Computed values

When the initial uptake of (2,4-dimethylpentadienyl)(ethylcyclopentadienyl)ruthenium after the inhibitor pyridine (100 Pa; a layer with a one-molecule gap in each cell wherever it stays) on bare TiN(100) surface relative to an amorphous Si₃N₄ surface with NH₂ and NH densities of 4.3 and 4.3 nm⁻² (under 10 Pa of precursor) is calculated with transition-state theory on r2SCAN+rVV10 (no better than guessing on published processes) (remark: this method missed its lab check on sticking probabilities; first steps on ideal surfaces, not a film's selectivity; one patch of a glass that a learned potential made; the slab has a lower form; this approach missed its lab check on selectivity; uptake on Si3N4 may be too low; uptake on TiN(100) may be too low), the log10 of the uptake rate on TiN(100) over that on Si₃N₄ at 250 °C is -44.2 and the log10 of the uptake rate on TiN(100) over that on Si₃N₄ at 350 °C is -38.1.